Calculated properties

Formula	Case	Theory	Remark	φ (uncoated substrate) [eV]
bare (110)-oriented molybdenum surface	ordered monolayer of the phosphonic acid C12H24F3O3P (R-PO(OH)2 → RPO3H* + ½ H2, R = 12,12,12-trifluorododecyl), areal density 4.09 nm⁻², 2-molecule supercell	optB88-vdW on rev-vdW-DF2 geometries	not checked against measurements; noisy by about 0.05 eV	4.86
bare (0001)-oriented cobalt surface	ordered monolayer of the amine C12H27N (R-NH2 → RNH2*, R = dodecyl), areal density 3.81 nm⁻², 1-molecule supercell	optB88-vdW on rev-vdW-DF2 geometries	not checked against measurements; noisy by about 0.05 eV	5.23
bare (100)-oriented copper surface	ordered monolayer of the thiol C10H5F17S (R-SH → RS* + ½ H2, R = 1H,1H,2H,2H-perfluorodecyl), areal density 2.63 nm⁻², 1-molecule supercell	optB88-vdW on rev-vdW-DF2 geometries	not checked against measurements; noisy by about 0.05 eV	4.83
bare (111)-oriented iridium surface	ordered monolayer of the thiol C18H38S (R-SH → RS* + ½ H2, R = octadecyl), areal density 5.24 nm⁻², 1-molecule supercell	optB88-vdW on rev-vdW-DF2 geometries	not checked against measurements; noisy by about 0.05 eV	5.77
bare (110)-oriented tungsten surface	ordered monolayer of the thiol C11H24S (R-SH → RS* + ½ H2, R = undecyl), areal density 4.72 nm⁻², 1-molecule supercell	optB88-vdW on rev-vdW-DF2 geometries	not checked against measurements; noisy by about 0.05 eV	5.07
bare (111)-oriented gold surface	ordered monolayer of the thiol C8H18S (R-SH → RS* + ½ H2, R = octyl), areal density 3.92 nm⁻², 2-molecule supercell	rev-vdW-DF2	not checked against measurements; without the herringbone reconstruction	5.49
pristine (100) face of TiN	ordered monolayer of the thiol C4H10S (R-SH → RS* + ½ H2, R = butyl), areal density 3.74 nm⁻², 1-molecule supercell	optB88-vdW on rev-vdW-DF2 geometries	not checked against measurements; noisy by about 0.05 eV	3.20
bare Ru(0001)	ordered monolayer of the carboxylic acid C9H18O2 (R-COOH → RCOO* + ½ H2, R = octyl), 3.97 molecules per nm², 1 per cell	optB88-vdW on rev-vdW-DF2 geometries	not checked against measurements; noisy by about 0.05 eV	5.32